Br⁻ + CFBrI⁺ ion-pair channel of gas-phase CFBr2I under electron impact | r2SCAN-D4//ωB97X-D3(BJ) (remark: not checked against measurements) | thermochemical threshold energy at 0 K 6.86 eV
the gas-phase dissociative ionization e⁻ + GaMe2(NMe3) → GaMe2 + NMe3⁺ + 2 e⁻ | r2SCAN-D4//ωB97X-D3(BJ) (remark: not checked against measurements) | thermochemical threshold energy at 0 K 8.24 eV
the gas-phase dissociative ionization e⁻ + MnOBr2 → MnOBr⁺ (rearranged) + Br + 2 e⁻ | PBE0-D3(BJ)//ωB97X-D3(BJ) (remark: not checked against measurements) | thermochemical threshold energy at 0 K 11.82 eV
gas-phase dissociative electron attachment e⁻ + Al(C5Me5) → Al⁻ + C5Me5 | ωB97M-V//ωB97X-D3(BJ) (remark: not checked against measurements) | thermochemical threshold energy at 0 K 3.57 eV
gas-phase ion-pair formation e⁻ + PMe2(NEt2) → PMe2⁻ + NEt2⁺ (rearranged) + e⁻ | r2SCAN-D4//ωB97X-D3(BJ) (remark: not checked against measurements) | thermochemical threshold energy at 0 K 7.37 eV
dissociative electron ionisation of an isolated CaF2 molecule into CaF⁺, atomic fluorine and 2 outgoing electrons | CCSD(T)//ωB97X-D3(BJ) (remark: not checked against measurements) | thermochemical threshold energy at 0 K 11.89 eV
F⁻ + FeF⁺ ion-pair channel of gas-phase FeF2 under electron impact | r2SCAN-D4//ωB97X-D3(BJ) (remark: not checked against measurements) | thermochemical threshold energy at 0 K 10.76 eV
H⁻ + ZnH⁺ ion-pair channel of gas-phase ZnH2 under electron impact | PBE0-D3(BJ)//ωB97X-D3(BJ) (remark: not checked against measurements) | thermochemical threshold energy at 0 K 10.55 eV
gas-phase dissociative ionization e⁻ + AlH2(NEtMe) → AlH(NEtMe)⁺ + H + 2 e⁻ | B2GP-PLYP-D3(BJ)//ωB97X-D3(BJ) (remark: not checked against measurements) | thermochemical threshold energy at 0 K 9.80 eV
reaction ZrH3(g) + e⁻ → ZrH2(g) + H⁻(g) | r2SCAN-D4//ωB97X-D3(BJ) (remark: not checked against measurements) | thermochemical threshold energy at 0 K 2.29 eV
gas-phase ion-pair formation e⁻ + Si(nPr)F2 → SiF2⁻ + nPr⁺ (rearranged) + e⁻ | r2SCAN-D4//ωB97X-D3(BJ) (remark: not checked against measurements) | thermochemical threshold energy at 0 K 8.51 eV
gas-phase ion-pair formation e⁻ + Ga(MeCp)Me2 → GaMe2⁺ + MeCp⁻ + e⁻ | ωB97M-V//ωB97X-D3(BJ) (remark: not checked against measurements) | thermochemical threshold energy at 0 K 7.14 eV
gas-phase ion-pair formation e⁻ + BCl3(SMe2) → BCl2(SMe2)⁺ + Cl⁻ + e⁻ | ωB97M-V//ωB97X-D3(BJ) (remark: not checked against measurements) | thermochemical threshold energy at 0 K 6.71 eV
the gas-phase dissociative electron attachment e⁻ + SbH2(SH) → SbH(SH) + H⁻ | PBE0-D3(BJ)//ωB97X-D3(BJ) (remark: not checked against measurements) | thermochemical threshold energy at 0 K 1.98 eV
gas-phase dissociative electron attachment e⁻ + AsPhCl2 → AsCl2⁻ + Ph | ωB97M-V//ωB97X-D3(BJ) (remark: not checked against measurements; a ground state's spin is unsure) | thermochemical threshold energy at 0 K 1.33 eV
the gas-phase dissociative electron attachment e⁻ + MoS → Mo⁻ + S | PBE0-D3(BJ)//ωB97X-D3(BJ) (remark: not checked against measurements) | thermochemical threshold energy at 0 K 3.33 eV